DFT results

La2ZnIn (P4/mmm), (110) surface, 5.3 Å film by HSE06 hybrid DFT (remark: doubtful: it includes the strain energy of another functional's geometry) -> surface energy 0.86 J/m2
La₂NiAgZn (P2₁/m, No. 11), (001) slab, 6.9 Å thin film by r²SCAN+rVV10 -> density of states within about 0.2 eV of the Fermi level 0.846 states/eV per atom
TaVGe (P4/nmm, No. 129), (100) slab, 3.6 Å thin film by r2SCAN meta-GGA -> density of states within about 0.2 eV of the Fermi level 0.933 states/eV per atom
Ti₂Sn₃S₆Se₄ (C2/m, No. 12) by HSE06+D3(BJ) -> density of states within about 0.4 eV of the Fermi level 0.100 states/eV per atom
B1 strontium monosulfide, (001) slab, 9.0 Å thin film by HSE06 hybrid DFT -> electron affinity 1.52 eV
chalcopyrite copper aluminium ditelluride, Fe(Cu), 1 out of 8 by HSE06 hybrid DFT (remark: doubtful: it includes the strain energy of another functional's geometry) -> substitution energy 0.56 eV
V₂CrCo (P4/mmm, No. 123) by r2SCAN meta-GGA (remark: doubtful) -> spin polarisation near the Fermi level 63.63 %, largest spin moment on one atom 1.256 μB
Sc₂HfB₆ (P6/mmm, No. 191), Cᵢ⁰, vs. pure elements, 27 atoms/cell by r2SCAN meta-GGA -> formation energy 3.44 eV
PdTeSe (P2₁/m, No. 11) by HSE06 hybrid DFT -> density of states within about 0.2 eV of the Fermi level 0.363 states/eV per atom
V2GaC (P63/mmc), (10-10) surface, 12.6 Å film by HISS -> density of states within about 0.2 eV of the Fermi level 0.448 states/eV per atom
Bi₂Ge₃O₉ (P6₃/m, No. 176), W(Bi), 1 out of 4 by DFT-LDA -> net spin moment of the cell 3 μB, largest spin moment on one atom 1.922 μB
orthorhombic platinum monosilicide (Pnma, No. 62), Zr(Pt), 1 out of 16 by DFT (PBEsol) -> density of states within about 0.4 eV of the Fermi level 0.294 states/eV per atom